{"compound": "iron volume diffusion in crystalline fcc aluminum", "method": "RPBE", "remark": "the same calculation in r2SCAN missed its lab check", "relative energy of substitutional Fe, referenced to the most stable Fe state there [eV]": 0.00, "energy difference between the substitutional Fe–vacancy pair on Al sites and the most stable state of Fe there [eV]": 0.63, "E(Fe interstitial or interstitialcy) − E(most stable Fe state there) [eV]": 1.12}